Calculated properties

DFT (r2SCAN) run on iron tin silicide (Fe6SnSi) in P4/mmm, tetragonal, uniaxial [110] strain of +1.2% finished: density of states N(E) averaged over approximately E_F ± 0.2 eV = 0.689 states/eV per atom, spin polarisation in the vicinity of the Fermi level = -46.26 %, maximum atom-resolved spin moment = 2.730 μB
DFT (LDA) run on Mg-Ti-Co compound MgTi3Co4 in R-3m, rhombohedral finished: density of states N(E) averaged over approximately E_F ± 0.2 eV = 0.974 states/eV per atom, spin polarisation in the vicinity of the Fermi level = 10.61 %, maximum atom-resolved spin moment = 0.373 μB
PBEsol+SOC run on Fe-Co-Ni compound FeCoNi2 in I4/mmm, tetragonal finished: density of states N(E) averaged over approximately E_F ± 0.2 eV = 0.691 states/eV per atom, maximum atom-resolved spin moment = 2.698 μB, maximum on-site orbital magnetic moment (absolute value) = 0.076 μB
rev-vdW-DF2 run on TiSe2 in R-3m finished: density of states N(E) averaged over approximately E_F ± 0.2 eV = 0.307 states/eV per atom, mean Fermi speed = 3.883 10⁵ m/s
AM05 run on Ag2Cu5 in I4/mmm, started as I4/mmm finished: density of states N(E) averaged over approximately E_F ± 0.2 eV = 0.296 states/eV per atom
optPBE-vdW run on VTe2 in P-6m2, spins ferromagnetic finished: density of states N(E) averaged over approximately E_F ± 0.2 eV = 0.207 states/eV per atom, spin polarisation in the vicinity of the Fermi level = -24.53 %, maximum atom-resolved spin moment = 1.035 μB
DFT (LDA) run on Ag-Al compound AgAl4 in R-3m, rhombohedral, uniaxial [1-100] strain of -1.2% finished: density of states N(E) averaged over approximately E_F ± 0.2 eV = 0.317 states/eV per atom
r²SCAN+D3(BJ) run on Cd-Pt-Pd compound CdPt5Pd2 in I4/mmm, tetragonal, under +3.6% shear between [001] and [100] finished: density of states N(E) averaged over approximately E_F ± 0.2 eV = 1.067 states/eV per atom, shear stress σ_s = 3.050 GPa